{"formula": "the reaction Cu(hfac)2(g) + Al(CH3)3(g) → CuAl(s) + 7/4 Hhfac(g) + 3/4 CH3CCH(g) + 3/2 CH3F(g) + 1/2 CO(g)", "case": "Hhfac: hexafluoroacetylacetone (enol), hfac: hexafluoroacetylacetonate", "xc": "optB88-vdW//rev-vdW-DF2", "remark": "this method missed its lab check, putting depositions too far uphill", "electronic reaction energy [eV]": 0.99, "reaction free energy with each gas at 1 bar (200 °C) [eV]": -0.78, "reaction free energy with each gas at 1 bar (300 °C) [eV]": -1.13, "reaction free energy with each gas at 1 bar (400 °C) [eV]": -1.48}
{"formula": "H3PO4-induced splitting of GeH2(OH)-SeGeH3 (GeSe model cluster) at its Ge–Se bond under aqueous conditions", "case": "3 further explicit waters, etchant at 1 mol/L, direct path with no adduct", "xc": "ωB97M-V/SMD//B3LYP-D4", "remark": "this method missed its lab check; rough, as its top isn't a saddle", "gas-phase electronic part of the Gibbs energy barrier at 25 °C [kJ/mol]": 9.4, "continuum solvation part of the Gibbs energy barrier at 25 °C [kJ/mol]": 12.3, "zero-point part of the Gibbs energy barrier at 25 °C [kJ/mol]": 2.9, "thermal enthalpy part of the Gibbs energy barrier at 25 °C [kJ/mol]": -2.5, "entropic (-TΔS) part of the Gibbs energy barrier at 25 °C [kJ/mol]": 59.2}
{"formula": "hydroxylated monoclinic HfO2(-111) with terminal and bridging OH densities of 2.3 and 2.3 nm⁻² respectively", "case": "band of the bend of OH bonded to two Hf (the 4th highest in wavenumber of 4 such; one mode per cell) at the reacting site before the step O-H* + O-MoO2Cl* → (O)2MoO2* + HCl (earlier: MoO2Cl2 binds at O-H and loses Cl as HCl), 1.3 nm² cell", "xc": "r²SCAN+rVV10", "remark": "not checked against measurements; other bonds also changed, which the equation doesn't show; less sure, as it couples to atoms that were held", "infrared intensity (per cell, field normal to the surface) [km/mol]": 11}
{"formula": "intermediate in the aqueous cleavage of the Si-O bond of Si(OH)3-OSi(CH3)3 (a cluster model of a silylated oxide or low-k film) by HF2⁻", "case": "3 further explicit waters, etchant at 1 mol/L, associative path; at this point: adduct", "xc": "ωB97M-V/SMD//B3LYP-D4", "Si-O Wiberg bond order (bond to the leaving group)": 0.42, "intrinsic atomic orbital charge on the central Si [e]": 1.91, "intrinsic atomic orbital charge on the leaving O [e]": -0.86, "Si-F Wiberg bond order (new bond)": 0.50}
{"formula": "initially bare GaAs(110), after adsorbing 26.6 O per nm²", "case": "1.35 nm² cell", "xc": "rev-vdW-DF2//r²SCAN+rVV10", "remark": "a rebuilt layer, which a real surface needn't reach; r2SCAN+rVV10 missed its lab check on level shifts", "shift of the vacuum level from the unmodified surface (against the potential deep in the slab) [eV]": -0.01}
{"formula": "hydroxyl-covered α-phase Al2O3(1-102), terminal OH 4.1 nm⁻², bridging OH 4.1 nm⁻²", "case": "etch step *Al + *OH + HI(g) → *Al-I + H2O(g) (HI turning OH into H2O), 1.22 nm² cell", "xc": "r²SCAN+rVV10", "length of the new Al-I bond in the product [Å]": 2.77}
{"formula": "a (101) superlattice of rutile TiO2 and ZrO2", "case": "3 and 1 cation planes in turn, stress-free, space group P21/c, the ideal rutile cell's axes, single domain at 0 K and fixed strain", "xc": "GGA-PBEsol", "remark": "the same calculation in r2SCAN+rVV10 missed its lab check; the rutile cell can't hold a distortion that may lower it; a very soft mode makes the permittivity uncertain normal to the layers; undoped rutile TiO2 comes out much too soft", "lowest principal static permittivity": 139, "middle principal static permittivity": 570, "highest principal static permittivity": 1430}
{"formula": "pristine GaP(110)", "case": "reaction GeH4(g) → GeH3* + H* (dissociative adsorption; GeH3 goes to the Ga atom and H to the P atom) at two bonded surface atoms (bare Ga and bare P), 1.25 nm² cell", "xc": "rev-vdW-DF2//r²SCAN+rVV10", "remark": "not checked against measurements", "adsorption energy before reaction (negative if bound) [eV]": -0.35, "reaction energy (from the separated reactants to the product) [eV]": -0.13, "reaction energy (from the separated reactants to the product, at the best site found) [eV]": -0.83}
{"formula": "cod* + O* → cyclo[CH2CH2CHCHCH2CHCHCH]* + OH* step on a Rh(100) slab", "case": "cod: 1,5-cyclooctadiene", "xc": "optB88-vdW//rev-vdW-DF2", "remark": "the same calculation in rev-vdW-DF2 missed its lab check; a lower path, on which other bonds change too, may exist", "activation barrier from the separately adsorbed reactants [eV]": 1.18}
{"formula": "gaseous ScH(tBu)2", "case": "name: bis(tert-butyl)hydridoscandium", "xc": "ωB97M-V//ωB97X-D3(BJ)", "change in the cation's energy on relaxing from the neutral's geometry [eV]": -0.75}
{"formula": "a-In–Ga–Zn–O with cation ratio In:Ga:Zn = 1:1:2", "case": "Ga atom (bonded to 4 O; 2.76 Å from the defect) at an O vacancy (charge +2; the missing O was bonded to 2 In, 1 Ga and 1 Zn; nearest metals In at 2.3 Å, Zn at 2.5 Å, Ga at 2.8 Å, In at 2.8 Å and Ga at 3.0 Å)", "xc": "r²SCAN", "remark": "not checked against measurements; a learned potential made the glass; without the cell's charged background, about 0.2 eV higher per unit of positive charge; with the core hole its sign may differ", "initial-state Ga 1s binding-energy shift (relative to its element's mean in the defect-free film) [eV]": 0.01, "initial-state Ga 1s binding-energy shift (relative to the same atom without the defect) [eV]": 0.08}
{"formula": "HfN", "sg": "Fm-3m, #225", "case": "vacancy-mediated Bi diffusion, on Hf's site, paired with a vacancy of Hf", "xc": "RPBE on r²SCAN geometries", "remark": "the same calculation in r2SCAN missed its lab check", "activation energy of diffusion at a fixed vacancy concentration [eV]": 3.86}
{"formula": "amorphous Ga2O3", "case": "O atom (bonded to 2 Ga; to 3 Ga without the defect; 1.52 Å from the defect) at interstitial H (charge +1; as a hydroxyl; nearest metals Ga at 2.3 Å, Ga at 2.3 Å, Ga at 2.5 Å, Ga at 2.5 Å and Ga at 3.1 Å)", "xc": "HSE06 on r²SCAN geometries", "remark": "such values missed their lab check; a learned potential made the glass", "quadrupole coupling C_Q of ¹⁷O [MHz]": -5.54}
{"formula": "RuAl", "sg": "Pm-3m, #221", "case": "isolated [110] wire in vacuum, 1.83 nm in diameter,, 84 atoms per repeat, as Al42Ru42, 300 K, current along the wire", "xc": "RPBE on rescaled r²SCAN geometries", "remark": "not checked against measurements; functionals differ widely on its moments; the k-mesh may miscount a channel", "ballistic conductance [G₀]": 16.0, "ballistic conductance per cross-sectional area [×10¹⁵ S/m²]": 0.458, "ratio to the bulk's ballistic conductance per area": 0.345, "ratio to the bulk's conductivity (at the same constant relaxation time)": 0.120, "share of the ballistic conductance in the better-conducting spin channel [%]": 50}
{"formula": "H-decorated V_N near the interface of h-BN on 1L WSe2", "case": "1.9 Å into the h-BN from interface 1", "xc": "HISS", "remark": "one site in one model; includes a wider rearrangement of the stack; its depth differs with its charge; not checked against measurements", "passivation reaction energy (negative if exothermic) exchanging atoms with H2 molecules (Fermi level at mid-gap of monolayer WSe2) [eV]": -0.80}
{"formula": "a-In–Ga–Zn–O with cation ratio In:Ga:Zn = 1:4:1", "case": "O atom (neighbours Ga at 1.81 Å (which has 4 O), Ga at 1.82 Å (4 O), Zn at 2.03 Å (5 O)), defect-free, quenched sample 3, 1 eV broadening, energy scale calibrated to ZnO's measured peak", "xc": "LAK with a full core hole on r²SCAN geometries", "remark": "not checked against measurements; a learned potential made the glass", "peak cross-section of the O K-edge absorption (1st of 3 peaks) [Mb]": 1.15, "peak cross-section of the O K-edge absorption (2nd of 3 peaks) [Mb]": 0.65, "peak cross-section of the O K-edge absorption (3rd of 3 peaks) [Mb]": 0.44}
{"formula": "CHC adlayer on Al-terminated Ni2Al3(10-11)", "case": "1.21 nm² cell", "xc": "rev-vdW-DF2", "remark": "the surface itself rearranges; at best metastable in rev-vdW-DF2", "work function (9.1 per nm²) [eV]": 3.50, "mean Bader charge per adsorbate (9.1 per nm²) [e]": -1.73, "work function (10.8 per nm²) [eV]": 3.27, "mean Bader charge per adsorbate (10.8 per nm²) [e]": -1.53}
{"formula": "gas-phase dissociative electron attachment e⁻ + CoCp(CO)(OH2) → Co(CO)(OH2) + Cp⁻", "xc": "r²SCAN-D4//ωB97X-D3(BJ)", "remark": "not checked against measurements; a ground state's spin is unsure", "thermochemical threshold energy at 0 K [eV]": 1.25}
{"formula": "AlP", "sg": "F-43m, #216", "case": "Zn_i at the 30° Al-core Shockley partial, Burgers vector 1/6⟨112⟩, line along ⟨110⟩, glide plane (111), core structure: glide set, with its core atoms paired along the line, one defect per 15.5 Å of line", "xc": "r²SCAN", "remark": "this method missed its lab check in Si; includes the potential of a charged line, which depends on the cell", "binding energy to the dislocation (positive if they attract, charge +2) [eV]": 1.16, "binding energy to the dislocation (positive if they attract, charge +1) [eV]": 1.32}
{"formula": "unsupported 6-cation-layer (111) slab cleaved from ferroelectric o-ZrO2 (Pca21)", "case": "polar axis c, 1×2 cell, with 2 × (OH⁻ added on the positive face and H⁺ added on the negative face), doped with 2 Al for Zr and 1 O vacancy per 92 Å² cell, dopants in the outermost cation layer at the polarization's positive face", "xc": "PBEsol on r²SCAN+rVV10 geometries", "remark": "not checked against measurements; includes a lasting rearrangement of the host; sensitive to the arrangement of H", "change on doping in the vacuum-level step (polarization's positive face minus polarization's negative face) [eV]": 0.06}
{"formula": "a-In–Ga–Zn–O with cation ratio In:Ga:Zn = 4:1:1", "case": "In atom (with a share of the trapped electrons; neighbours O at 2.07, 2.22, 2.26 and 2.28 Å; nearest metal In at 2.83 Å; 1.9 Å from the defect) at an O vacancy holding one H (charge -1; as H on metal; the missing O was bonded to 3 In and 1 Zn; nearest metals In at 1.9 Å, Zn at 2.2 Å, In at 2.3 Å, In at 2.5 Å and Ga at 3.2 Å)", "xc": "r²SCAN", "remark": "a learned potential made the glass; it may ionize in a larger cell; metals trap two of the electrons, and in HSE06 such forms are almost never as stable as charge +1", "gain of s electrons in the atom's sphere (relative to the same atom without the defect)": 0.14}
{"formula": "low-cristobalite SiO2(101) (single-silanol coverage: 4.9 nm⁻²)", "case": "band of the antisymmetric deformation of CH3 bonded to C (4 modes per cell) at the reacting site after the step O-HfCl3* + iPrOH → O-HfCl2(OiPr)* + HCl (earlier: HfCl4 binds at O-H and loses Cl as HCl), 1.6 nm² cell", "xc": "GGA-PBEsol", "remark": "not checked against measurements; another conformer than in r2SCAN+rVV10; the product may have lower forms; rough, from few k-points", "infrared intensity (per cell, summed over both in-plane directions) [km/mol]": 7.5}
{"formula": "the gas-phase reaction HfCp2Cl2 + cyclo[CH2SiH2CH2SiH2] → Hf(CH2SiH2CH2SiH2(cyclo[CHCHCHCHCH]))CpCl2", "case": "second reactant: a molecular model of a carbosilane ring of two Si; surface modeled: a low-k organosilicate", "xc": "PW6B95-D3(BJ)//ωB97X-D3(BJ)", "remark": "not checked against measurements; another of the model's groups binds in the highest saddle, which may lie too low", "activation enthalpy at 298 K (from separated reactants, singlet path) [kJ/mol]": 187.0}
{"formula": "an O vacancy near the interface of amorphous La2O3 on amorphous HfO2", "case": "1.3 Å into the amorphous HfO2 from interface 1, at a site bonded to 3 Hf + 1 La", "xc": "HISS", "remark": "one site in one model; a metastable level in HSE06; the glass itself may hold the carrier; the same calculation in HSE06 missed its lab check", "transition level above valence band of amorphous La2O3 (0/-1) [eV]": 4.74}